Computed values

When Ge3Sn [#156] is calculated with PBE+D3(BJ), the lowest zone-center optical phonon frequency (negative if imaginary) is 36.80 cm⁻¹.

We ran DFT-PBEsol on RuMoSi [#216] and found that its lowest zone-center optical phonon frequency (negative if imaginary) is 230.8 cm⁻¹.

We ran Stillinger-Weber (force field) on Cd5S3Se2 [#160] ((0001) plane strained biaxially by -1%) and found that its lowest zone-center optical phonon frequency (negative if imaginary) is 46.13 cm⁻¹.

We ran DFT-PBE on GeSiO4 [#82] (in the unit cell of SnSiO4) and found that its lowest zone-center optical phonon frequency (negative if imaginary) is 103.9 cm⁻¹.

We ran PET-OMat-S (machine-learned potential) on MoMnH [#156] and found that its lowest zone-center optical phonon frequency (negative if imaginary) is 152.5 cm⁻¹.

When chalcopyrite AlAgSe2 ((110) plane strained biaxially by +3%) is calculated with DFT-PBE, the lowest zone-center optical phonon frequency (negative if imaginary) is 29.95 cm⁻¹.

When LiCuO2 [C2/m] is calculated with PET-OMAD-S+D3(BJ) (machine-learned potential), the lowest zone-center optical phonon frequency (negative if imaginary) is 178.1 cm⁻¹.

When WMoS2Te2 [#187] ((0001) plane strained biaxially by -0.75%) is calculated with MACE-MPA-0+D3(BJ) (machine-learned potential), the lowest zone-center optical phonon frequency (negative if imaginary) is 16.27 cm⁻¹.